Simulation summary

| crystal | symmetry | functional | result |
|---|---|---|---|
| monoclinic Cd5B3O9F | Cm | r2SCAN meta-GGA | elastic constant (C11) 177 GPa; elastic constant (C12) 80.1 GPa; elastic constant (C13) 103 GPa; elastic constant (C22) 148 GPa; elastic constant (C23) 84.9 GPa; elastic constant (C33) 162 GPa |
| monoclinic Cu2B2Se3S | C2 | r2SCAN meta-GGA | elastic constant (C11) 177 GPa; elastic constant (C12) 78.5 GPa; elastic constant (C13) 54.6 GPa; elastic constant (C22) 161 GPa; elastic constant (C23) 76.0 GPa; elastic constant (C33) 174 GPa |
| CuAl2Cr3Se8 | R3m | r2SCAN and PBEsol+U | elastic constant (C11) 136 GPa; elastic constant (C12) 53.6 GPa; elastic constant (C13) 47.4 GPa; elastic constant (C33) 145 GPa; elastic constant (C44) 36.1 GPa; elastic constant (C14) 8.8 GPa |
| orthorhombic CaB5O7F3 | Cmc2_1 | r2SCAN meta-GGA | elastic constant (C11) 196 GPa; elastic constant (C12) 9.3 GPa; elastic constant (C13) 16.4 GPa; elastic constant (C22) 107 GPa; elastic constant (C23) 16.2 GPa; elastic constant (C33) 76.5 GPa |